Simulation summary

| Formula | Space group | Method | Remark | Result |
|---|---|---|---|---|
| AgY3O6 | P-1 | r²SCAN | - | rms displacement along one axis at 0 K (Ag) 0.032 Å; rms displacement along one axis at 0 K (Y) 0.036 Å; rms displacement along one axis at 0 K (O) 0.055 Å |
| Cd3MgTe4 | I-42m | r2SCAN+rVV10 | - | rms displacement along one axis at 0 K (Mg) 0.064 Å; rms displacement along one axis at 0 K (Cd) 0.049 Å; rms displacement along one axis at 0 K (Te) 0.043 Å |
| Ca2CoZrO6 | P21/c | r2SCAN+U | - | rms displacement along one axis at 0 K (Ca) 0.049 Å; rms displacement along one axis at 0 K (Co) 0.032 Å; rms displacement along one axis at 0 K (Zr) 0.032 Å; rms displacement along one axis at 0 K (O) 0.056 Å |
| AlV3C2 | P63/mmc | r²SCAN | - | rms displacement along one axis at 0 K (V) 0.035 Å; rms displacement along one axis at 0 K (Al) 0.050 Å; rms displacement along one axis at 0 K (C) 0.049 Å |
| BiSr2Cs2Sb | P4mm | r2SCAN+rVV10 | - | rms displacement along one axis at 0 K (Cs) 0.058 Å; rms displacement along one axis at 0 K (Sr) 0.048 Å; rms displacement along one axis at 0 K (Bi) 0.041 Å; rms displacement along one axis at 0 K (Sb) 0.045 Å |
| SrIn2O4 | Pnma | r²SCAN | - | rms displacement along one axis at 0 K (Sr) 0.038 Å; rms displacement along one axis at 0 K (In) 0.032 Å; rms displacement along one axis at 0 K (O) 0.055 Å |
| Al3Pt2 | P-3m1 | r²SCAN | - | rms displacement along one axis at 0 K (Pt) 0.029 Å; rms displacement along one axis at 0 K (Al) 0.050 Å |
| TiScSbO6 | P-31c | r²SCAN | - | rms displacement along one axis at 0 K (Sc) 0.043 Å; rms displacement along one axis at 0 K (Ti) 0.040 Å; rms displacement along one axis at 0 K (Sb) 0.030 Å; rms displacement along one axis at 0 K (O) 0.053 Å |
| barium orthotellurate (Ba3TeO6) | R-3 | r²SCAN | - | rms displacement along one axis at 0 K (Ba) 0.038 Å; rms displacement along one axis at 0 K (Te) 0.031 Å; rms displacement along one axis at 0 K (O) 0.062 Å |
| TiGe2O6 | C2/c | r²SCAN | - | rms displacement along one axis at 0 K (Ti) 0.039 Å; rms displacement along one axis at 0 K (Ge) 0.037 Å; rms displacement along one axis at 0 K (O) 0.060 Å |
| AlCs3O3 | P21/c | r²SCAN | - | rms displacement along one axis at 0 K (Cs) 0.049 Å; rms displacement along one axis at 0 K (Al) 0.050 Å; rms displacement along one axis at 0 K (O) 0.070 Å |
| Sr3Ge2B6O16 | P-1 | r²SCAN | - | rms displacement along one axis at 0 K (Sr) 0.041 Å; rms displacement along one axis at 0 K (Ge) 0.035 Å; rms displacement along one axis at 0 K (B) 0.051 Å; rms displacement along one axis at 0 K (O) 0.056 Å |
| AuMn2 | I4/mmm | r²SCAN | - | rms displacement along one axis at 0 K (Mn) 0.044 Å; rms displacement along one axis at 0 K (Au) 0.033 Å |
| SrV2O9P2 | Pnma | r2SCAN+U | - | rms displacement along one axis at 0 K (Sr) 0.043 Å; rms displacement along one axis at 0 K (V) 0.038 Å; rms displacement along one axis at 0 K (P) 0.040 Å; rms displacement along one axis at 0 K (O) 0.060 Å |
| Ca2MnGeO6 | P21/c | r2SCAN+U | - | rms displacement along one axis at 0 K (Ca) 0.046 Å; rms displacement along one axis at 0 K (Mn) 0.033 Å; rms displacement along one axis at 0 K (Ge) 0.032 Å; rms displacement along one axis at 0 K (O) 0.054 Å |
| V2TiSe4 | C2/m | r²SCAN | - | rms displacement along one axis at 0 K (Ti) 0.046 Å; rms displacement along one axis at 0 K (V) 0.045 Å; rms displacement along one axis at 0 K (Se) 0.040 Å |
| SrCaCrF7 | Pnma | r2SCAN+U | - | rms displacement along one axis at 0 K (Sr) 0.042 Å; rms displacement along one axis at 0 K (Ca) 0.048 Å; rms displacement along one axis at 0 K (Cr) 0.039 Å; rms displacement along one axis at 0 K (F) 0.067 Å |
| SnSeS | P63mc | r2SCAN+rVV10 | - | rms displacement along one axis at 0 K (Sn) 0.040 Å; rms displacement along one axis at 0 K (Se) 0.044 Å; rms displacement along one axis at 0 K (S) 0.053 Å |
| BaCa3Se4 | P63/mmc | r2SCAN+rVV10 | - | rms displacement along one axis at 0 K (Ba) 0.038 Å; rms displacement along one axis at 0 K (Ca) 0.052 Å; rms displacement along one axis at 0 K (Se) 0.044 Å |
| Co2Nb3Si | Fd-3m | r²SCAN | - | rms displacement along one axis at 0 K (Nb) 0.037 Å; rms displacement along one axis at 0 K (Co) 0.039 Å; rms displacement along one axis at 0 K (Si) 0.045 Å |
| Ti4Ni15O24 | P-3m1 | r2SCAN+U | - | rms displacement along one axis at 0 K (Ni) 0.038 Å; rms displacement along one axis at 0 K (Ti) 0.037 Å; rms displacement along one axis at 0 K (O) 0.053 Å |
| SnMgCu2Te4 | I-42m | r2SCAN+rVV10 | - | rms displacement along one axis at 0 K (Cu) 0.054 Å; rms displacement along one axis at 0 K (Mg) 0.063 Å; rms displacement along one axis at 0 K (Sn) 0.040 Å; rms displacement along one axis at 0 K (Te) 0.041 Å |
| hydrogen (H) | Pa-3 | r2SCAN+rVV10 | At 298 K the displacement of H is too large for harmonic theory to hold | rms displacement along one axis at 0 K (H) 0.313 Å |
| Ho-211 (CuHo2BaO5) | - | r²SCAN | - | rms displacement along one axis at 0 K (Ba) 0.037 Å; rms displacement along one axis at 0 K (Ho) 0.029 Å; rms displacement along one axis at 0 K (Cu) 0.038 Å; rms displacement along one axis at 0 K (O) 0.057 Å |